Simulation summary

Compound, Space group, Case, Functional, Result
TiNi2Zn, No. 123, -, DFT (LDA), c13 176.5 GPa; c33 254.0 GPa; c44 87.63 GPa; ν (Hill average) 0.374; polycrystalline longitudinal sound velocity 5.833 km/s; polycrystalline shear wave velocity 2.614 km/s
Ca6SO2Br6, No. 162, -, HSE06+D3(BJ), c13 13.50 GPa; c33 43.38 GPa; c44 9.41 GPa; ν (Hill average) 0.287
Tl2CdGeS4, I-42m, -, DFT-r2SCAN, c13 16.82 GPa; c33 95.55 GPa; c44 8.16 GPa; ν (Hill average) 0.330; polycrystalline longitudinal sound velocity 2.871 km/s; polycrystalline shear wave velocity 1.445 km/s
TiNi6Ge6, No. 191, -, DFT-PBEsol, c13 114.1 GPa; c33 373.1 GPa; c44 75.20 GPa; maximum atom-resolved spin moment 0.362 μB; ν (Hill average) 0.304; polycrystalline longitudinal sound velocity 5.737 km/s
CsPbSb, No. 186, -, optPBE-vdW, c13 11.61 GPa; c33 28.23 GPa; c44 11.69 GPa; ν (Hill average) 0.276; polycrystalline longitudinal sound velocity 2.310 km/s; polycrystalline shear wave velocity 1.285 km/s
TaB2 (tantalum diboride), No. 191, cell parameters taken from CrB2, r²SCAN+rVV10, c13 409.0 GPa; c33 871.6 GPa; c44 415.8 GPa; ν (Hill average) 0.246; polycrystalline longitudinal sound velocity 8.450 km/s; polycrystalline shear wave velocity 4.905 km/s
KSbTe2, R3m, -, DFT-PBEsol, c13 18.35 GPa; c33 47.48 GPa; c44 16.12 GPa; ν (Hill average) 0.274; polycrystalline longitudinal sound velocity 3.139 km/s; polycrystalline shear wave velocity 1.751 km/s
La3Au3Bi2AsH3, No. 146, -, DFT-r2SCAN, c13 43.65 GPa; c33 94.21 GPa; c44 40.99 GPa; ν (Hill average) 0.283; polycrystalline longitudinal sound velocity 3.468 km/s; polycrystalline shear wave velocity 1.909 km/s
TaS (tantalum monosulfide), No. 194, -, DFT-r2SCAN, c13 157.4 GPa; c33 346.1 GPa; c44 177.3 GPa; ν (Hill average) 0.287; polycrystalline longitudinal sound velocity 5.484 km/s; polycrystalline shear wave velocity 2.999 km/s
ordered Zr0.5Ti0.5PdSi, No. 160, -, DFT-r2SCAN, c13 99.32 GPa; c33 260.5 GPa; c44 53.89 GPa; ν (Hill average) 0.321; polycrystalline longitudinal sound velocity 6.076 km/s; polycrystalline shear wave velocity 3.117 km/s
BaCoNi3O8, No. 166, cell parameters taken from CaCoNi3O8, DFT-PBEsol, c13 114.3 GPa; c33 193.8 GPa; c44 39.16 GPa; maximum atom-resolved spin moment 0.239 μB; ν (Hill average) 0.377; polycrystalline longitudinal sound velocity 6.304 km/s
TaV3O8, No. 148, -, DFT-r2SCAN, c13 224.3 GPa; c33 300.9 GPa; c44 117.8 GPa; maximum atom-resolved spin moment 1.227 μB; ν (Hill average) 0.339; polycrystalline longitudinal sound velocity 7.683 km/s